[r2SCAN+D3(BJ)] Hf2SnSe5Te [Cm], neutral Sn-on-Hf antisite (next to 5 Se and 1 Te), 27-atom cell, from the pure elements: E_form = 3.4 eV